{"formula": "vertical GaS/Mo0.75W0.25Se2 heterostructure of monolayers", "xc": "HSE06 with r2SCAN's spin-orbit shift", "computed lower sheet's gap [eV]": 1.776, "computed upper sheet's gap [eV]": 3.297}
{"formula": "cubic YMg(110)/orthorhombic AlGaN2(100) [wurtzite (11-20)] junction", "xc": "r2SCAN+rVV10", "shortest distance across [Å]": 2.24, "interface dipole [eV]": -0.77}
{"formula": "MoTe2 on GaS", "xc": "r2SCAN+rVV10", "binding energy [meV/Å²]": 14.39, "spacing [Å]": 3.732, "interface dipole [eV]": 0.028}
{"formula": "PdSi(001)/Si(111) interface with C substituted for Si", "case": "at a coverage of 1.3 × 10¹⁴ atoms cm⁻²", "xc": "r2SCAN", "remark": "another sort of site lies lower; an idealized interface; this method failed its lab check", "energy relative to the main interface site (in place of Si, in the interior of PdSi) [eV]": 1.93, "energy relative to the main interface site (in place of Pd, in the interior of PdSi) [eV]": 1.23}
{"formula": "rhombohedral Al2O3(01-12)/cubic TaN(100) junction", "xc": "r2SCAN+rVV10", "remark": "an idealized interface; this method failed its lab check", "inverse interface capacitance with relaxed ions [m²/F]": -1.1, "added equivalent oxide thickness with relaxed ions [Å]": -0.4}
{"formula": "Ni(111) on top of Si-terminated X1 oxyorthosilicate-structured La2SiO5(010)", "xc": "r2SCAN+rVV10", "remark": "this method failed a lab check: a work of adhesion's change between two substrates", "work of separation [J/m²]": 1.09, "work of adhesion (at most twice the metal's surface energy) [J/m²]": 1.09, "contact angle [degrees]": 124}
{"formula": "cubic NbC(100)/hexagonal TaSi2(10-10) junction", "xc": "r2SCAN+rVV10", "work of separation [J/m²]": 2.74, "shortest distance across [Å]": 1.94, "contact potential [eV]": -0.04}
{"formula": "Ca(001) on top of ZrO2(−111) (baddeleyite type)", "xc": "r2SCAN+rVV10 with HSE06 band edges", "electron barrier [eV]": 0.69}
{"formula": "interface between Nb3Sn and SiGe(110)", "xc": "r2SCAN with HSE06 band edges", "remark": "this method failed its lab check", "electron barrier [eV]": 0.61, "hole barrier [eV]": 0.42}
{"formula": "Hf(0001) on top of Sn-terminated orthorhombic perovskite-structured SrSnO3(010)", "xc": "r2SCAN+rVV10", "remark": "the interface didn't stay intact", "spacing [Å]": -0.44}
{"formula": "tetragonal TiGa3(101)/SiO2(100) (P4_12_12) junction", "xc": "r2SCAN+rVV10", "shortest distance across [Å]": 1.93}
{"formula": "hexagonal WSe2(0001)/cubic K2O(111) stack", "xc": "r2SCAN+rVV10 with HSE06 band edges", "valence offset (film less substrate) [eV]": -0.41, "conduction offset (film less substrate) [eV]": -2.21}